When Ga2Al3P5 (Cm) (+1.5% uniaxial strain along [100], other dimensions held) is calculated with r²SCAN, the average nearest-neighbor distance ⟨dNN⟩ is 2.373 Å, the d_min(Al–first shell) is 2.371 Å and the longest Al bond length in the first coordination shell is 2.389 Å.
We ran GGA-PBEsol on CsCl-type RhIn (Pm-3m) (-1.5% biaxial strain in the (001) plane) (remark: doubtful) and found that its ΔE vs. the undeformed cell is -5.017 meV per atom.
When Ru2Ni9As (P4/mmm) is calculated with PBEsol+DMFT, the calculated energy band gap is 0.0 eV.
We ran GGA-PBEsol on PtCo3Pd (Imm2, no. 44) and found that its mean density of states in a window of roughly ±0.2 eV centred on EF is 1.057 states/eV per atom, its spin polarisation in the vicinity of the Fermi level is -68.44 % and its highest spin moment of any atom is 1.845 Bohr magnetons.
We ran PBEsol+D3 on PbMg5Se4Te2 (P3m1, no. 156) (remark: doubtful: it includes the strain energy of another functional's geometry) and found that its ΔHf is -0.9 eV per atom.
We ran HSE on RbAlSe2O8 (P-3m1, no. 164) (under an applied pressure of 8 GPa) and found that its E_onset (α = 10 μm⁻¹) is 6.749 eV, its reflectance at 589 nm is 6.303 %, its RI at 589 nm is 1.671, its k (589 nm) is 0.000, its RI at 193 nm is 1.967 and its k (193 nm) is 0.027.
When YSc2AlC (P4/mmm, no. 123) is calculated with MACE-MPA-0 (machine-learned potential), the polycrystalline shear modulus in the Voigt-Reuss-Hill approximation is 74.61 GPa, the E_Hill is 176.0 GPa, the single-crystal elastic constant C11 is 184.3 GPa, the single-crystal elastic constant C12 is 54.94 GPa, the single-crystal elastic constant C13 is 39.24 GPa and the single-crystal elastic constant C33 is 187.8 GPa.
We ran HSE12s on InBiSSe2 (P3m1, no. 156) and found that its calculated energy band gap is 1.3 eV.
When BeCd3S2Se2 (R3m, no. 160) is calculated with OFR2, the orientationally averaged effective hole mass (harmonic average) is 0.330 m_e.
We ran HSE on HfPbO4 (Cmmm) (on the lattice of HfSnO4) and found that its average nearest-neighbor distance ⟨dNN⟩ is 2.047 Å and its mean distance d_avg of the 6 nearest atoms from the Pb site is 2.104 Å.
When TiRu2Pt (P4/mmm, no. 123) is calculated with PBEsol+DMFT, the largest lasting magnetic moment of any d shell in the paramagnetic regime is 0.156 Bohr magnetons, the largest equal-time local magnetic moment of any d shell is 1.565 Bohr magnetons and the quasiparticle mass renormalisation is 1.177.
We ran r²SCAN on NbTa2W5 (Pm) and found that its volume per atom is 17 Å^3/atom.
When RbKZnSe (F-43m) is calculated with AM05, the orientationally averaged effective hole mass (harmonic average) is 0.589 m_e, the polycrystalline shear modulus in the Voigt-Reuss-Hill approximation is 8.52 GPa, the E_Hill is 22.73 GPa, the single-crystal elastic constant C11 is 27.74 GPa and the single-crystal elastic constant C44 is 14.84 GPa.
When C4H10N4Te2 (P-1, no. 2) (under an applied pressure of 4 GPa) is calculated with HSE06+D3, the effective mass of electrons is 2.43 m_e.
We ran HSE06+BSE on Na3CrH6 (C2/m, no. 12) and found that its median energy of optical transitions is 6.081 eV.
When AgHg2GaTe4 (I-42m, no. 121) ((001) in-plane biaxial strain of -2.25%) is calculated with PBEsol+D3(BJ), the ΔE vs. the undeformed cell is 5.199 meV per atom and the average in-plane stress (tensile positive) is -1.140 GPa.
When TaHgCu (P4/nmm, no. 129) (lattice parameters set to TaAgCu values) is calculated with GGA-PBEsol, the mean density of states in a window of roughly ±0.2 eV centred on EF is 0.507 states/eV per atom.
We ran r²SCAN+rVV10 on CS2 (Cmce, no. 64) and found that its calculated energy band gap is 3.5 eV.
We ran HLE17 on Cs3Rb2CuSbP (R3m, no. 160) and found that its orientationally averaged effective hole mass (harmonic average) is 1.491 m_e.
When C10H6Br2AgI4N2 (P-1, no. 2) is calculated with r²SCAN (remark: doubtful: a missing or small moment may come from starting with too little spin, or none), the mean density of states in a window of roughly ±0.4 eV centred on EF is 0.114 states/eV per atom.
When Sr2PtCoSi2 (P-4m2, no. 115) ((001) in-plane biaxial strain of +1.6%) is calculated with MACE-MPA-0 (machine-learned potential) (remark: doubtful: it relaxed to a cell whose proportions differ from the given one's by over 8%), the ΔE vs. the undeformed cell is 1.983 meV per atom and the average in-plane stress (tensile positive) is 0.887 GPa.
When Y2GeC (P63/mmc, no. 194) is calculated with r²SCAN+SOC, the ΔHf is -0.6 eV per atom.
When BaP2O4H4 (Ccce, no. 68) ([001] axis strained uniaxially by +1%) is calculated with MS-B86bl, the effective mass of electrons is 0.73 m_e.
We ran GGA-PBEsol on YTaPb (P4/nmm, no. 129) and found that its volume per atom is 24 Å^3/atom.
When CrFe5Al2 (I4/mmm, no. 139) ([001] axis strained uniaxially by -2.4%) is calculated with LDA, the volume per atom is 11 Å^3/atom.
We ran AK13 on Sn2BiNbO6 (R3) (+1.5% uniaxial strain along [11-20]) and found that its calculated lowest direct bandgap is 2.739 eV.
We ran PBEsol+SOC on Mn2Co4GeSb (P4/mmm, no. 123) and found that its mean density of states in a window of roughly ±0.2 eV centred on EF is 0.339 states/eV per atom, its highest spin moment of any atom is 3.317 Bohr magnetons and its largest absolute orbital contribution to an atom's magnetic moment is 0.038 Bohr magnetons.
When Ti2HfZrRh12 (I4/mmm, no. 139) is calculated with r²SCAN, the ρ_calc is 11.41 g cm⁻³, the average nearest-neighbor distance ⟨dNN⟩ is 2.700 Å, the unit cell dimension a is 7.764 Å, the unit cell dimension c is 7.726 Å and the mean distance d_avg of the 12 nearest atoms from the Ti site is 2.718 Å.
We ran r²SCAN on KCd2Hg2As3 (R-3m) and found that its unit cell dimension a is 4.513 Å, its unit cell dimension c is 36.77 Å, its ρ_calc is 6.836 g cm⁻³ and its average nearest-neighbor distance ⟨dNN⟩ is 2.776 Å.
When InFeGaF6 (C2, no. 5) (90° spiral spin structure) is calculated with GGA-PBEsol, the average nearest-neighbor distance ⟨dNN⟩ is 2.018 Å.
When Ni4AuIn (C2/m) (at 2.5 GPa) is calculated with vdW-DF-C09, the volume per atom is 13 Å^3/atom.
When MnPd4Au (P-1, no. 2) is calculated with HSE, the mean density of states in a window of roughly ±0.4 eV centred on EF is 0.419 states/eV per atom and the highest spin moment of any atom is 4.462 Bohr magnetons.